At the rev-vdW-DF2 level, H2O adsorbed on Ir(111) with a precoverage of 2.9 PF3 nm⁻² (A = 1.03 nm²) shows a shortest adsorbate-to-substrate O–Ir bond distance of 2.30 Å and a d(O–H) in the adsorbate of 0.98 Å.